First-principles data

crystal; symmetry; case; theory; remark; result
monoclinic ZrO2; P21/c; Ge on Zr's site next to Ta on Zr's site, charge 0, spin 1/2, about C1 symmetry, nucleus: Zr with 7 O at 2.05 to 2.28 Å, 3.65 Å from the atom with the most spin; HSE06; "hardly checked against measurements for such a metal; this charge is never the stable one; the isotropic part is numerically unsure by about 3 MHz; the isotropic part lacks core polarization"; "⁹¹Zr principal hyperfine coupling constant of smallest magnitude -4.97 MHz; ⁹¹Zr hyperfine interaction tensor eigenvalue of second-largest magnitude -5.60 MHz; zirconium-91 principal hyperfine coupling (largest in magnitude) -9.55 MHz"
bare Ge(001)-(2×1) surface, biaxial strain −3.0%; -; neutral Te atom on Ge's site, 1.20 nm² cell; r2SCAN+rVV10; "this method missed its lab check; its electronic state is in doubt; may include the trapping of the dopant's carrier"; third-layer segregation energy between the dimer rows, referenced to the ninth layer, negative if favourable -1.13 eV
beta-Si3N4; P63/m; vacancy of N next to interstitial H, on the N site with 3 Si neighbours at a mean 1.74 Å, net spin 1 μB at charge -1 and 0 μB at charge -2, in a metastable form at charge -2; HISS; one charge is never the lowest (negative U); "mass-weighted lattice relaxation ΔQ between the -1 and -2 charge states 1.73 amu^½ Å; maximum displacement of any atom between the q = -1 and q = -2 geometries 0.18 Å"
clean GaN(101̄0); -; ordered monolayer of the carboxylic acid C12H22O2 (R-COOH → RCOO* + H*, R = undec-10-enyl, H* on a surface anion), 2.43 molecules per nm², 2 per cell; optB88-vdW on rev-vdW-DF2 geometries; not checked against measurements; energy change per molecule on reaction of the gas with the uncoated surface (negative if energy is released) -4.57 eV
isolated Co adatom on Ru(0001) covered with 0.25 ML of O; -; -; RPBE; "the same calculation in r2SCAN+rVV10 missed its lab check on metal adatoms; functionals disagree on its spin; the added element's arrangement is assumed"; energy of adsorption from the free atom (negative for stable adsorption) -2.907 eV
CH₃ adsorbate on the Al-terminated (100) surface of RuAl precovered with 3.1 C₅H₅ per nm²; -; 1.61 nm² cell; rev-vdW-DF2; -; "Bader net charge Q_ads -0.77 e; work function change upon adsorption, ΔΦ 0.06 eV; maximum harmonic vibrational wavenumber of the adsorbate 3012 cm^-1"
NTi₂; No. 136; Sc dissolved, rich limits set by the pure elements or spontaneous vacancies, ignoring other compounds; r2SCAN; this method missed its lab check; "activation energy for Ti-vacancy-mediated diffusion at equilibrium under Ti-rich conditions, referenced to the most stable site 6.19 eV; equilibrium Ea for Ti-vacancy-assisted diffusion from the ground-state site, N-rich 3.98 eV"
H-terminated Ge(100)-(2×1) (one H per dimer atom); -; "band of the rock of CH3 bonded to N (mixed with the N-C stretch of CH2 bonded to C and N; the higher in wavenumber of 2 such; 2 modes per cell) at the reacting site after the step Ge-H* + Hf(NEtMe)4 → Ge-Hf(NEtMe)3* + HNEtMe, 1.3 nm² cell"; r2SCAN+rVV10; "not checked against measurements; the product may have lower forms"; infrared intensity per cell for polarization perpendicular to the surface 7.5 km/mol
α-quartz O₂Si; -; substitutional S on the O site paired with substitutional Sn on the Si site, net spin 0 μB at charge 0 and 1 μB at charge -1; DD-r2SCAN; -; "E(-/0) - E_VBM 7.91 eV; E_CBM - E(-/0) 2.67 eV"
clean Si(100)-p(2×2) buckled-dimer surface after addition of 1.7 HBr per nm²; -; recoil ejection of SiBr from the surface, kick along the outward normal to the group SiBr as a whole, which has 3 Si-Si bonds to the surface and whose Si lies 2.08 Å below the highest atom, 1.18 nm² cell at 0 K; r2SCAN molecular dynamics; "not checked against measurements; it's so stretched that it may come apart"; estimated kinetic energy of outward center-of-mass motion of escaped SiBr for a recoil of 18.89 eV 7.89 eV
reaction cyclo[CH(CH₂CH₃)CH₂CH₂CH₂CH₂]* → cyclo[C(CH₂CH₃)CH₂CH₂CH₂CH₂]* + H* on Al-terminated NiAl(100); -; -; rev-vdW-DF2; not checked against measurements; surface reaction energy ΔE, each adsorbate in its own cell -0.37 eV
amorphous 1:1:2 indium-gallium-zinc oxide; -; "In atom (neighbours O at 2.09, 2.09, 2.28 and 2.34 Å; nearest metal Zn at 3.00 Å; 1.6 Å from the defect) with the most spin in its sphere at an O vacancy with one H 4.7 Å away (charge 0; as H on metal; the missing O was bonded to 1 In and 2 Zn; the metals nearest to the vacant site are In at 1.6 Å, Zn at 2.2 Å, Zn at 2.4 Å, Zn at 3.1 Å and Ga at 3.4 Å)"; LAK on r2SCAN geometries; "a learned potential made the glass; it may ionize in a larger cell; this form is never the stable one in HSE06"; "Ns↑ − Ns↓ in the atom's PAW sphere 0.114 electrons; l = 1 projected spin population in the atom's PAW augmentation sphere 0.074 electrons; l = 2 spin population in the atom's PAW augmentation sphere 0.006 electrons"